{"compound": "bare ruthenium(0001)", "system": "reaction [C4H9S]* + Ru(acac)3 → acac* + [C4H9S]Ru(acac)2 (Ru(acac)3 = tris(acetylacetonato)ruthenium) at a full inhibitor layer of butanethiol (bound by BuSH → C4H9S* + ½ H2; 5.7 per nm²), less one molecule per cell,, in-plane cell area 1.57 nm², pressure of the gas 10 Pa", "method": "transition-state theory on optB88-vdW//r²SCAN+rVV10", "remark": "not checked against measurements; a structure isn't fully relaxed; a surface atom is drawn up, over an unknown barrier; from a constrained structure, not a true saddle; with estimated vibrations", "log10(k/s⁻¹) from the adsorbed state at 250 °C": -50.3}
{"compound": "amorphous SiO2 film surface with an areal OH density of 4.1/nm²", "system": "reaction O-H* + Ru(tmm)(CO)3 → O-Ru(CO)3(tmm·H)* (Ru(tmm)(CO)3 = tricarbonyl(trimethylenemethane)ruthenium) at a full inhibitor layer of phenol (bound by phenol + OH* → C6H5O* + H2O; 4.1 per nm²), less one molecule per cell,, in-plane cell area 1.45 nm², pressure of the gas 10 Pa", "method": "transition-state theory on optB88-vdW//r²SCAN+rVV10", "remark": "not checked against measurements; from a constrained structure, not a true saddle; one patch of a glass that a learned potential made; the slab has a lower form; with estimated vibrations", "log10(k/s⁻¹) from the adsorbed state at 250 °C": -5.1}